DFT results

crystal & system & method & remark & result \\
\hline
clean Cu(111) surface after uptake of 4.6 N atoms/nm² & reaction N(g) → N(surface), 0.66 nm² slab cell & rev-vdW-DF2//r2SCAN+rVV10 & r2SCAN+rVV10 missed its lab check; a rebuilt layer, which a real surface needn't reach & integral reaction energy at this coverage, averaged from zero coverage -4.01 eV \\
clean C(100)-(2×1) surface of diamond, with symmetric dimers, after uptake of 7.9 F atoms/nm² & reaction F(g) → F(surface), 1.01 nm² slab cell & rev-vdW-DF2//r2SCAN+rVV10 & r2SCAN+rVV10 missed its lab check on metals; r2SCAN+rVV10's magnetism here may be an artefact & integral reaction energy at this coverage, averaged from zero coverage -4.94 eV \\
amorphous HfO$_{2}$ with 10.0 oxygen atoms per nm² of its clean surface exchanged for fluorine at 2 F per O & reaction O(surface) + 2 HF(g) → 2 F(surface) + H2O(g), 1.20 nm² slab cell & rev-vdW-DF2//r2SCAN+rVV10 & not checked against measurements; a rebuilt layer, which a real surface needn't reach; one patch of a glass that a learned potential made; the slab may be too thin & integral reaction energy at this coverage, averaged from zero coverage -1.55 eV; incremental reaction energy, averaged from 7.5 per nm² up to this coverage -1.13 eV \\
Cl-terminated Si(111) (one Cl per top Si atom) with 2.6 Cl per nm² replaced by F & reaction Cl(surface) + HF(g) → F(surface) + HCl(g), 1.15 nm² slab cell & rev-vdW-DF2//r2SCAN+rVV10 & r2SCAN+rVV10 missed its lab check on metals & integral reaction energy at this coverage, averaged from zero coverage -0.14 eV; incremental reaction energy, averaged from 0.9 per nm² up to this coverage -0.14 eV \\
initially bare wurtzite ZnO(10-10), after adsorbing 6.0 HF per nm² & reaction HF(g) → HF(surface, split or whole), 1.34 nm² cell & RPBE//r2SCAN+rVV10 & not checked against measurements; a rebuilt layer, which a real surface needn't reach & integral reaction energy at this coverage, averaged from zero coverage -1.11 eV; incremental reaction energy, averaged from 4.5 per nm² up to this coverage -0.86 eV \\
(010) surface of β-Ga$_{2}$O$_{3}$, hydroxylated with 5.8 terminal and 5.8 bridging OH groups per nm², following replacement of 0.7 of these groups per nm² with chlorine atoms & reaction OH(surface) + HCl(g) → Cl(surface) + H2O(g), 1.37 nm² slab cell & r2SCAN+rVV10 & not checked against measurements & integral reaction energy at this coverage, averaged from zero coverage -0.61 eV \\
amorphous Al$_{2}$O$_{3}$ with 7.2 oxygen atoms per nm² of its clean surface exchanged for fluorine at 2 F per O & reaction O(surface) + 2 HF(g) → 2 F(surface) + H2O(g), 1.11 nm² slab cell & r2SCAN+rVV10 & not checked against measurements; a rebuilt layer, which a real surface needn't reach; one patch of a glass that a learned potential made; the slab may be too thin & integral reaction energy at this coverage, averaged from zero coverage -2.03 eV; incremental reaction energy, averaged from 5.4 per nm² up to this coverage -1.72 eV \\
rearranged form of fluorinated rutile TiO2(110), with terminal F and bridging F, after replacing 1.7 O per nm² by 2 F each & reaction O(surface) + 2 HF(g) → 2 F(surface) + H2O(g), 1.15 nm² slab cell & r2SCAN+rVV10 & not checked against measurements; a rebuilt layer, which a real surface needn't reach; sensitive to the slab's thickness & integral reaction energy at this coverage, averaged from zero coverage -1.12 eV; incremental reaction energy, averaged from 0.9 per nm² up to this coverage -1.03 eV \\
clean Al(111) surface after uptake of 1.2 H atoms/nm² & reaction 1/2 H2(g) → H(surface), 0.83 nm² slab cell & r2SCAN+rVV10 & this method missed its lab check & integral reaction energy at this coverage, averaged from zero coverage 0.19 eV \\
Mo(110), with half a layer of O in threefold hollows (2×1), after adsorbing 10.7 F per nm² & reaction 1/2 F2(g) → F(surface), 1.12 nm² cell & RPBE//r2SCAN+rVV10 & r2SCAN+rVV10 missed its lab check; a rebuilt layer, which a real surface needn't reach & integral reaction energy at this coverage, averaged from zero coverage -3.02 eV; incremental reaction energy, averaged from 7.2 per nm² up to this coverage -2.56 eV \\
initially bare β-Si3N4(10-10), after adsorbing 13.6 Cl per nm² & reaction 1/2 Cl2(g) → Cl(surface), 1.32 nm² cell & RPBE//r2SCAN+rVV10 & not checked against measurements; a rebuilt layer, which a real surface needn't reach & integral reaction energy at this coverage, averaged from zero coverage -0.60 eV; incremental reaction energy, averaged from 9.1 per nm² up to this coverage 0.50 eV \\
clean Ir(111) surface after uptake of 5.2 N atoms/nm² & reaction 1/2 N2(g) → N(surface), 0.76 nm² slab cell & r2SCAN+rVV10 & this method missed its lab check & integral reaction energy at this coverage, averaged from zero coverage -0.20 eV; incremental reaction energy, averaged from 3.9 per nm² up to this coverage -0.04 eV \\
AlN(10$\bar{1}$0) from a bare start, with 2.2 N per nm² substituted, each by 3 Cl & reaction N(surface) + 3 HCl(g) → 3 Cl(surface) + NH3(g), 0.93 nm² slab cell & r2SCAN+rVV10 & not checked against measurements & integral reaction energy at this coverage, averaged from zero coverage -5.14 eV; incremental reaction energy, averaged from 1.1 per nm² up to this coverage -4.82 eV \\
clean Ni(111) surface after uptake of 1.6 Cl atoms/nm² & reaction 1/2 Cl2(g) → Cl(surface), 0.62 nm² slab cell & RPBE//r2SCAN+rVV10 & r2SCAN+rVV10 missed its lab check & integral reaction energy at this coverage, averaged from zero coverage -1.70 eV \\
(111) surface of cubic bixbyite In$_{2}$O$_{3}$, initially clean, after substitution of 2 Cl for each of 0.6 O atoms per nm² & reaction O(surface) + 2 HCl(g) → 2 Cl(surface) + H2O(g), 1.78 nm² slab cell & RPBE//r2SCAN+rVV10 & not checked against measurements & integral reaction energy at this coverage, averaged from zero coverage -2.22 eV \\
initially bare amorphous InGaZnO4, after adsorbing 15.5 H per nm² & reaction 1/2 H2(g) → H(surface), 1.16 nm² cell & HSE06//r2SCAN+rVV10 & not checked against measurements; a rebuilt layer, which a real surface needn't reach; electrons probably enter the slab's conduction band, so it's sensitive to the cell and method; one patch of a glass that a learned potential made & integral reaction energy at this coverage, averaged from zero coverage -0.30 eV; incremental reaction energy, averaged from 12.0 per nm² up to this coverage 0.03 eV \\
single-layer MoS$_{2}$ with 2.9 adsorbed O atoms per nm² & reaction O(g) → O(surface), 1.40 nm² slab cell & HSE06//r2SCAN+rVV10 & not checked against measurements; this coverage is unstable against its neighbours, or a lower structure was missed & integral reaction energy at this coverage, averaged from zero coverage -3.01 eV \\
initially bare NiAl(110), after adsorbing 17.3 Br per nm² & reaction Br(g) → Br(surface), 0.92 nm² cell & rev-vdW-DF2//r2SCAN+rVV10 & r2SCAN+rVV10 missed its lab check; a rebuilt layer, which a real surface needn't reach & integral reaction energy at this coverage, averaged from zero coverage -2.52 eV \\
clean W(110) surface after uptake of 14.2 H atoms/nm² & reaction 1/2 H2(g) → H(surface), 0.85 nm² slab cell & r2SCAN+rVV10 & this method missed its lab check & integral reaction energy at this coverage, averaged from zero coverage -0.83 eV; incremental reaction energy, averaged from 10.6 per nm² up to this coverage -0.76 eV \\
F-adsorbed Ge(100) (θ = 1.6 F/nm², clean starting surface: p(2×2), buckled dimers) & reaction 1/2 F2(g) → F(surface), 1.28 nm² slab cell & HSE06//r2SCAN+rVV10 & r2SCAN+rVV10 missed its lab check on metals & integral reaction energy at this coverage, averaged from zero coverage -3.71 eV \\
Si$_{0.5}$Ge$_{0.5}$(100)-(2×1) with one H per dimer atom, after substituting Br for 4.9 H per nm² & reaction H(surface) + HBr(g) → Br(surface) + H2(g), 1.23 nm² slab cell & RPBE//r2SCAN+rVV10 & r2SCAN+rVV10 missed its lab check on metals; one random arrangement of the alloy & integral reaction energy at this coverage, averaged from zero coverage -0.62 eV; incremental reaction energy, averaged from 3.3 per nm² up to this coverage -0.47 eV \\
clean Ru(0001) surface after uptake of 15.9 S atoms/nm² & reaction H2S(g) → S(surface) + H2(g), 0.76 nm² slab cell & RPBE//r2SCAN+rVV10 & r2SCAN+rVV10 missed its lab check; a rebuilt layer, which a real surface needn't reach & integral reaction energy at this coverage, averaged from zero coverage -0.63 eV \\
clean Pt(111) surface after uptake of 30.0 H atoms/nm² & reaction H(g) → H(surface), 0.80 nm² slab cell & r2SCAN+rVV10 & this method missed its lab check; a rebuilt layer, which a real surface needn't reach; r2SCAN+rVV10's magnetism here may be an artefact & integral reaction energy at this coverage, averaged from zero coverage -2.61 eV \\